{"formula": "amorphous InGaZnO4", "case": "Zn atom (bonded to 3 O and 1 H; to 4 O without the defect; 1.69 Å from the defect) at interstitial H (charge -1; as H on metal; nearest metals Zn at 1.7 Å, Zn at 1.7 Å, Ga at 2.8 Å, Zn at 3.4 Å and Ga at 3.5 Å)", "xc": "LAK on r2SCAN geometries", "remark": "such values missed their lab check; a learned potential made the glass; usually not the lowest form at this charge; includes a lasting rearrangement of the glass; the sign means little, as η is near 1", "⁶⁷Zn quadrupole coupling C_Q (eQV_zz/h) [MHz]": -21.4}
{"formula": "α-quartz silicon(IV) oxide", "case": "point defect Naᵢ, ground-state configuration along the migration path", "xc": "GGA-PBEsol", "remark": "not checked against measurements", "lowest principal value of the elastic dipole tensor for q = +1, EF = E_VBM (positive = expansive) [eV]": 0.6, "P2 (principal elastic dipole components ordered P1 ≤ P2 ≤ P3, positive = expansive), q = +1, EF = E_VBM [eV]": 1.3, "maximum principal elastic dipole, charge +1, EF − E_VBM = 0 (positive for expansion) [eV]": 6.4}